Simulation summary

Q: What does r2SCAN+rVV10 give for the band of the bend of OH bonded to Si (mixed with the Si-O stretch of OH bonded to Si; motion of the slab's own bonds; the higher in wavenumber of 2 such; one mode per cell) at the reacting site before the step O-MoOCl3* + H → O-MoOCl2* + HCl (earlier: MoOCl4 binds at O-H and loses Cl as HCl) on hydroxylated (101) face of α-cristobalite SiO2 with 4.9 OH nm⁻² present as single silanols (A_cell = 1.6 nm²) (remark: such values missed their lab check in r2SCAN+rVV10)?
A: The harmonic frequency is 982 cm^-1.